Simulation summary

1. Y<sub>2</sub>Cu<sub>2</sub>Au (C2/m, No. 12): r2SCAN perceptual lightness L* 81, CIELAB a* 2, b* (CIELAB color) 13, chroma in the CIE L*a*b* colour space 14